## YAu$_{2}$Ga$_{2}$ (space group P4/nmm, No. 129)
r²SCAN results
Ga 4p orbital occupancy per atom: 2.5
occupied Ga 4p band center relative to the Fermi level: -3.43 eV

## Co$_{5}$Ga$_{2}$As (space group Pbam, No. 55)
r²SCAN results
mean net atomic charge of Co from Bader analysis: -0.07 e
mean net atomic charge of Ga from Bader analysis: 0.33 e
mean net atomic charge of As from Bader analysis: -0.31 e

## YAl$_{2}$N$_{3}$ (space group Cmc2$_{1}$, No. 36)
r²SCAN results
bulk elastic modulus: 176 GPa

## Ca3CuRhO6 (space group C2/c)
r²SCAN results
band gap pressure coefficient: -0.6 meV/GPa
calculated bandgap volume deformation potential α$_{V}$: 0.07 eV
calculated derivative of the smallest direct gap with respect to ln V: 0.37 eV
logarithmic volume derivative of the magnetic moment: 0.33
bulk modulus of elasticity: 117 GPa

## CsSb$_{4}$Cl$_{13}$ (space group I$\bar{4}$, No. 82)
r2SCAN+rVV10 results
average Bader volume of Cs: 38.5 Å3
average Bader volume of Sb: 22.3 Å3
average Bader volume of Cl: 30.4 Å3

## Ca$_{6}$AsP$_{2}$N (space group P2$_{1}$/c, No. 14)
r²SCAN results
shortest Ca–N bond length: 2.43 Å
shortest Ca–As bond length: 2.82 Å
shortest Ca–P bond length: 2.88 Å

## CaNi2Si2 (space group I4/mmm)
r²SCAN results
principal component of the electric field gradient at the calcium site: -0.67 ×10²¹ V/m²
quadrupole asymmetry parameter for calcium: 0.00
Ca quadrupolar coupling magnitude: 0.663 MHz
highest nuclear quadrupole resonance frequency of calcium: 0.142 MHz
principal component of the electric field gradient at the nickel site: -0.48 ×10²¹ V/m²
quadrupole asymmetry parameter for nickel: 0.00

## LuTa7O19 (space group P-6c2)
r²SCAN results
density of states effective mass for electrons: 11 mₑ
effective density of states in the conduction band at 300 K: 9.5e+20 cm⁻³
energy distance from the lowest conduction band to the next: 0.00 eV
effective mass of holes: 7.0 mₑ
hole density-of-states effective mass: 8.1 mₑ
effective density of states at the valence band edge at 300 K: 5.8e+20 cm⁻³

## Y$_{3}$RhPt$_{2}$ZnSn$_{2}$ (space group Amm2, No. 38)
r²SCAN results
real relative permittivity (n² − k²) at 633 nm: 7.4
dielectric loss factor ε″ at 633 nm wavelength: 17

## La$_{3}$FeIn (space group Pm$\bar{3}$m, No. 221)
r²SCAN results
G-modulus: 24.0 GPa
Young's modulus (Y): 62.0 GPa
Poisson's ratio: 0.29
density: 6.73 g/cm³
bulk modulus of elasticity: 50.0 GPa
A$_{U}$: 0.01

## Mn3Pd4Cu (space group Fmmm)
r²SCAN results
Mn 3d orbital occupancy per atom: 5.4
occupied Mn 3d band center relative to the Fermi level: -3.26 eV
Pd 4d orbital occupancy per atom: 9.4
occupied Pd 4d band center relative to the Fermi level: -3.11 eV
Cu 3d orbital occupancy per atom: 9.8
occupied Cu 3d band center relative to the Fermi level: -2.29 eV

## AgAl$_{3}$ (space group R$\bar{3}$m, No. 166)
r²SCAN results
elastic modulus c$_{11}$: 143 GPa
elastic modulus c$_{12}$: 64.3 GPa
elastic modulus c$_{13}$: 77.8 GPa
elastic modulus c$_{33}$: 154 GPa
elastic modulus c$_{44}$: 43.4 GPa
elastic modulus c$_{14}$: -12.2 GPa

## Ti$_{2}$PdIn (space group P4/mmm, No. 123)
r²SCAN results
net spin moment: 0.0 Bohr magnetons per atom

## Zn2Ga10Sn (space group Fmmm)
r²SCAN results
reflectivity (450 nm): 90 %
reflectivity (550 nm): 90 %
reflectivity (633 nm): 90 %
reflectivity (650 nm): 90 %

## C18H10N2SSe (space group Pmn21)
r2SCAN+rVV10 shifted to the HSE06 gap results
refractive index n along [100] at λ = 589 nm: 2.37
refractive index along the b axis at 589 nm: 2.27
refractive index n in the crystallographic c direction at λ = 589 nm: 1.85

## NiIr2F9 (space group P321)
r2SCAN+U results
mean net atomic charge of Ni from Bader analysis: 1.56 e
mean net atomic charge of Ir from Bader analysis: 2.00 e
mean net atomic charge of F from Bader analysis: -0.62 e

## Ba$_{3}$In$_{2}$P$_{4}$ (space group C2/c, No. 15)
r2SCAN+rVV10 results
band gap pressure coefficient: -14.2 meV/GPa
calculated bandgap volume deformation potential α$_{V}$: 0.64 eV
bulk modulus of elasticity: 45.3 GPa

## MnPd$_{3}$Sn (space group C2/c, No. 15)
r²SCAN results
Fermi-level DOS projected onto Mn 3d orbitals (per eV per Mn atom): 0.24
Fermi-level DOS projected onto Pd 4d orbitals (per eV per Pd atom): 0.21
Fermi-level DOS projected onto Sn 5s orbitals (per eV per Sn atom): 0.060
Fermi-level DOS projected onto Sn 5p orbitals (per eV per Sn atom): 0.44

## Li$_{4}$TaVO$_{6}$ (space group C2, No. 5)
HSE06 results
calculated bandgap: 2.9 eV

## silver aluminium oxide (space group I$\bar{4}$2d, No. 122)
r²SCAN results
m$_{e}$*: 0.38 mₑ

## Cs2H2Po (space group C2/c)
HSE06 results
calculated smallest valence-to-conduction band separation at the same k-point: 3.41 eV
calculated energy gap including spin-orbit interaction: 2.66 eV
calculated spin-orbit-corrected direct band-gap energy: 2.89 eV

## BaMn(SeO4)2 (space group R-3)
HSE06 results
calculated smallest valence-to-conduction band separation at the same k-point: 4.17 eV

## V$_{2}$Ru$_{5}$Si (space group Pbam, No. 55)
r²SCAN results
elastic modulus c$_{44}$: 173 GPa
elastic modulus c$_{55}$: 169 GPa
elastic modulus c$_{66}$: 110 GPa

## Sr$_{2}$BiIrO$_{6}$ (space group P2$_{1}$/c, No. 14)
r²SCAN results
absolute local spin moment on Ir including SOC: 0.67 Bohr magnetons